Calculated properties

* Rb2NaCo(CN)6 (P21/c): r²SCAN N 2p orbital occupancy per atom 3.7, occupied N 2p band center relative to the valence band maximum -1.92 eV
* Ir₂MgTa₂ (P4/mbm, no. 127): r²SCAN Ta 5d orbital occupancy per atom 4.1, mean energy of the filled tantalum 5d states measured from the Fermi level -3.04 eV, Ir 5d orbital occupancy per atom 7.9, mean energy of the filled iridium 5d states measured from the Fermi level -3.69 eV
* NbRhTa₁₄ (Cmmm, no. 65): r²SCAN Ta 5d orbital occupancy per atom 4.0, mean energy of the filled tantalum 5d states measured from the Fermi level -1.83 eV, Nb 4d orbital occupancy per atom 4.4, mean energy of the filled niobium 4d states measured from the Fermi level -1.75 eV, Rh 4d orbital occupancy per atom 8.1, mean energy of the filled rhodium 4d states measured from the Fermi level -3.29 eV
* CoCr₃Ir₄ (I4/mmm, no. 139): r²SCAN Cr 3d orbital occupancy per atom 5.0, mean energy of the filled chromium 3d states measured from the Fermi level -2.21 eV, Co 3d orbital occupancy per atom 7.6, mean energy of the filled cobalt 3d states measured from the Fermi level -2.76 eV, Ir 5d orbital occupancy per atom 7.9, mean energy of the filled iridium 5d states measured from the Fermi level -3.43 eV
* AlAuC₂Sc₄ (P6̄m2, no. 187): r²SCAN Sc 3d orbital occupancy per atom 1.7, Au 5d orbital occupancy per atom 9.7, mean energy of the filled gold 5d states measured from the Fermi level -4.98 eV, Al 3p orbital occupancy per atom 2.3, mean energy of the filled aluminum 3p states measured from the Fermi level -1.67 eV, C 2p orbital occupancy per atom 3.5
* In₅PdPtSr (Imm2, no. 44): r²SCAN In 5p orbital occupancy per atom 2.1, mean energy of the filled indium 5p states measured from the Fermi level -3.25 eV
* Co₃GaSn₅ (C2/m, no. 12): r²SCAN Co 3d orbital occupancy per atom 8.0, mean energy of the filled cobalt 3d states measured from the Fermi level -1.77 eV, Ga 4s orbital occupancy per atom 1.4, mean energy of the filled gallium 4s states measured from the Fermi level -5.59 eV, Ga 4p orbital occupancy per atom 2.0, mean energy of the filled gallium 4p states measured from the Fermi level -3.01 eV
* MgHf2Cu6 (P6/mmm): r²SCAN Hf 5d orbital occupancy per atom 3.3, mean energy of the filled hafnium 5d states measured from the Fermi level -2.41 eV, Cu 3d orbital occupancy per atom 9.7, mean energy of the filled copper 3d states measured from the Fermi level -3.23 eV